DFT results

Within LAK on r2SCAN geometries, a Zn atom (bonded to 4 O; 1.91 Å from the defect) at an O vacancy (charge 0; the missing O was bonded to 4 Zn; nearest metals Zn at 1.5 Å, Zn at 1.6 Å, Zn at 1.9 Å, Zn at 2.2 Å and Zn at 3.1 Å) in amorphous oxide of Ga and Zn in the atomic ratio 1:2 (remark: such values missed their lab check; a learned potential made the glass) is found to have a ⁶⁷Zn NQCC (C_Q) of 14.8 MHz.
A Zn atom (bonded to 4 O; 2.42 Å from the defect) at an O vacancy (charge +2; the missing O was bonded to 1 Ga and 3 Zn; nearest metals Zn at 2.2 Å, Zn at 2.4 Å, Zn at 2.8 Å, Ga at 2.9 Å and Ga at 3.1 Å) in amorphous oxide of Ga and Zn in the atomic ratio 1:5 was studied in LAK on r2SCAN geometries (remark: such values missed their lab check; a learned potential made the glass; includes a lasting rearrangement of the glass), where its ⁶⁷Zn NQCC (C_Q) equals 23.8 MHz.
Within HSE06 on r2SCAN geometries, a Zn atom (bonded to 4 O at 1.88 to 2.10 Å) in amorphous oxide of In and Zn in the atomic ratio 1:1 (defect-free, quenched sample 7) (remark: such values missed their lab check; a learned potential made the glass) is found to have a ⁶⁷Zn NQCC (C_Q) of -22.9 MHz.
A Zn atom (bonded to 4 O; 3.80 Å from the defect) at interstitial H (charge +1; as a hydroxyl; nearest metals Zn at 2.3 Å, Zn at 2.4 Å, Zn at 2.5 Å, Zn at 2.8 Å and In at 3.3 Å) in amorphous oxide of In and Zn in the atomic ratio 1:3 was studied in HSE06 on r2SCAN geometries (remark: such values missed their lab check; a learned potential made the glass; includes a lasting rearrangement of the glass; the sign means little, as η is near 1), where its ⁶⁷Zn NQCC (C_Q) equals 25.1 MHz.
Within LAK on r2SCAN geometries, a Zn atom (bonded to 4 O; 3.25 Å from the defect) at an O vacancy (charge 0; the missing O was bonded to 2 In and 2 Zn; nearest metals Zn at 1.7 Å, In at 2.1 Å, In at 2.1 Å, Zn at 2.7 Å and Zn at 3.3 Å) in amorphous In-Zn oxide (In:Zn = 1:2) (remark: such values missed their lab check; a learned potential made the glass; it may ionize in a larger cell) is found to have a ⁶⁷Zn NQCC (C_Q) of 25.0 MHz.
Within HSE06 on r2SCAN geometries, a Zn atom (bonded to 4 O at 1.90 to 2.02 Å) (the higher in coupling of 2 such) in amorphous In-Zn oxide (In:Zn = 2:1) (defect-free, quenched sample 8) (remark: such values missed their lab check; a learned potential made the glass) is found to have a ⁶⁷Zn NQCC (C_Q) of 21.4 MHz.
Within r²SCAN, a Zn atom (with a share of the trapped electrons; neighbours O at 1.97, 2.04 and 2.16 Å; nearest metal In at 2.61 Å; 3.68 Å from the defect) at an O vacancy holding one H (charge -1; as H on metal; the missing O was bonded to 2 In and 2 Zn; nearest metals Zn at 1.8 Å, In at 2.3 Å, In at 2.4 Å, Zn at 2.7 Å and Zn at 3.6 Å) in amorphous oxide of In and Zn in the atomic ratio 1:5 (remark: such values missed their lab check; a learned potential made the glass; it may ionize in a larger cell; metals trap two of the electrons, and in HSE06 such forms are almost never as stable as charge +1; the sign means little, as η is near 1) is found to have a ⁶⁷Zn NQCC (C_Q) of -12.5 MHz and an asymmetry parameter η of the electric field gradient tensor of 0.87.